5-layer stack of WSe2 in AbA BcB CbC BcB CbC stacking, site order: bottom to top, uppercase = anion by r²SCAN+rVV10 (remark: not checked against measurements) → interlayer binding energy per interface 22.37 meV Å⁻², electrostatic potential difference (vacuum above minus vacuum below) -47.6 mV, out-of-plane polarization P_2D (positive upward) -0.421 pC/m
4L MoS2 (AbA BaB AcA CaC), site order: bottom to top, uppercase = anion by r²SCAN+rVV10 (remark: not checked against measurements) → interlayer binding energy per interface 22.20 meV Å⁻², electrostatic potential difference (vacuum above minus vacuum below) -56.6 mV, out-of-plane polarization P_2D (positive upward) -0.501 pC/m
5-layer stack of WS2 in AbA BcB CaC AbA CaC stacking, site order: bottom to top, uppercase = anion by r²SCAN+rVV10 (remark: not checked against measurements) → interlayer binding energy per interface 22.32 meV Å⁻²
4-layer stack of BN in Ab Bc Ca Bc stacking, site order: bottom to top, uppercase = anion by r²SCAN+rVV10 (remark: not checked against measurements) → interlayer binding energy per interface 21.24 meV Å⁻²